Task: estimate the r2SCAN result for NaN3 (P4/mbm).
Answer: computed least direct gap 3.92 eV